Simulation summary

crystal  case  functional  remark  energy change on moving the solute from a substitutional site in bulk MoSi$_2$ to the most stable segregation site [eV]
Sb on Si sites at the (211) twin boundary in C11b MoSi$_2$  areal solute density 1/0.85 nm⁻²  r2SCAN  not checked against measurements  -1.05
Mo substituting for Si at the coincidence interface of tetragonal MoSi2(110) with TiN(001)  interface supercell with 6:12 surface cells, twist 1.7°, TiN strain components 2.7% and -3.8%, 1 antisite atom per 1.06 nm²  PBEsol  not checked against measurements; an idealized interface, with no sites tried inside the TiN  -4.15
sulfur on Si sites in the tetragonal MoSi$_2$(110) / N-terminated WC-type TaN(0001) coincidence interface  one impurity atom per 0.71 nm², near-coincidence match of 4:9 surface cells, in-plane rotation 0.1°, misfit accommodated by straining TaN 2.8% and 2.5%  RPBE  not checked against measurements; an idealized interface, with no sites tried inside the TaN  -1.42
B substituting for Si at the coincidence interface of tetragonal MoSi2(110) with Si-terminated 3C-SiC(111)  one impurity atom per 0.71 nm², near-coincidence match of 4:9 surface cells, in-plane rotation 0.1°, misfit accommodated by straining SiC -2% and -2.3%  r2SCAN  not checked against measurements; an idealized interface, with no sites tried inside the SiC; the solute relaxes over 1 Å off that site  -0.56